Calculated properties

| crystal | symmetry | theory | 4d orbital population per Ru atom (occupied states) | normalized first moment of the occupied Ru 4d projected density of states about the VBM [eV] | 3p orbital population per Cl atom (occupied states) | normalized first moment of the occupied Cl 3p projected density of states about the VBM [eV] |
|---|---|---|---|---|---|---|
| RuCaLi2Cl8 | P-1 | r²SCAN+rVV10 | 6.3 | -3.25 | 5.5 | -2.39 |